Si2Cl6 adsorbed on fluorinated monoclinic HfO2(-111), with 18.3 F per nm², coverage 0.76 per nm², intact
functional: RPBE-D3//r²SCAN+rVV10
remark: not checked against measurements; the surface is metastable, as it has a lower form
electronic adsorption energy ΔE_ads, exothermic negative: -0.46 eV

F adatom on amorphous Ta₂O₅ with 4.7 OH/nm², coverage of 0.79 nm⁻²
functional: HSE06-D3//r²SCAN+rVV10
remark: not checked against measurements; one small patch, and a learned potential made the glass; the surface is metastable, as it has a lower form
electronic adsorption energy ΔE_ads, exothermic negative: -2.10 eV
energy of adsorption from half an isolated F₂ molecule: -1.33 eV

NH3 adsorbed on Mo(110), with half a layer of O in threefold hollows (2×1), coverage 0.89 per nm², intact
functional: r²SCAN+rVV10
remark: not checked against measurements
electronic adsorption energy ΔE_ads, exothermic negative: -1.19 eV

cyclo[CH₂CH₂CH₂CH₂CHCH]* on Ru/Si-terminated CsCl-type RuSi(110)
functional: r²SCAN+rVV10//rev-vdW-DF2
remark: the same calculation in rev-vdW-DF2 missed its lab check
adsorbate binding energy (negative = attractive): -1.04 eV
ΔEf [CH₄(g)/H₂(g) reference]: 4.88 eV